Q: What does PBE give for orthorhombic calcium niobium oxide CaNb₂O₄ (Pnnm, #58)?
A: The density is 5.39 g cm⁻³, the ΔE vs. competing phases is 51 meV/atom and the cohesive energy of the solid is 6.68 eV atom⁻¹.

Q: What does r2SCAN+U give for monoclinic lithium manganese(III) oxide (Cm, #8)?
A: The density is 3.89 g cm⁻³.
Experimentally, LiMnO2 (orthorhombic, Pmmn) has a density of 4.2 g/cm³.